First-principles data

crystal, system, method, energy of mixing from InSb3Se3Te3 and InSb3S3Te3 as such sheets [meV/atom]
InSb3SeS2Te3, sheet, DFT (PBE), -0.038